Simulation summary

* BiFeO3 (Pna21): DFT (r2SCAN) ΔEf -1.48 eV per atom
* rhombohedral Li2CdZnP2 (R3m): hybrid DFT (HSE06) ΔEf -0.58 eV per atom
* hexagonal Ag2V3SeS6 (P-62m): DFT (r2SCAN) ΔEf -0.82 eV per atom
* orthorhombic potassium aurate (Pmmm): r2SCAN+rVV10 ΔEf -0.94 eV per atom
* BaCO3 (P4bm): hybrid DFT (HSE06) ΔEf -2.26 eV per atom [lab value: BaCO3 (Pnma): formation enthalpy = -1216 kJ/mol (298 K)]
* rhombohedral SrLaCoTiO6 (R-3): r2SCAN+U ΔEf -3.01 eV per atom
* monoclinic NiSO4·H2O (C2/c): r2SCAN+U ΔEf -1.42 eV per atom
* orthorhombic K2CrSe2 (Immm): DFT-PBE ΔEf -0.82 eV per atom
* orthorhombic molybdenum nickel boride (Immm): DFT (r2SCAN) ΔEf -0.50 eV per atom
* La3RhAu5 (Amm2): DFT (r2SCAN) ΔEf -0.83 eV per atom
* hexagonal W3Mn3Be2B (P-62m): DFT (r2SCAN) ΔEf -0.17 eV per atom
* cubic bismuth orthosilicate (I-43m): DFT-PBE ΔEf -1.83 eV per atom
* tetragonal Na5LiBiAs (P4/nmm): r2SCAN+rVV10 ΔEf -0.52 eV per atom
* orthorhombic NaBeN (Pnma): r2SCAN+rVV10 ΔEf -0.76 eV per atom
* orthorhombic RbSnF3 (Pmn21): rev-vdW-DF2 ΔEf -2.58 eV per atom
* monoclinic Ag2ZrS3 (C2/m): HSEsol ΔEf -0.89 eV per atom